Simulation summary

With r2SCAN with spin–orbit coupling, we obtain for SnGe4Te4Se [R3m] a r2SCAN gap with the coupling of 0.48 eV.
Calculations on BaAgScSe3 [Pnma, orthorhombic] with r2SCAN with spin–orbit coupling yield a r2SCAN gap with the coupling of 1.04 eV.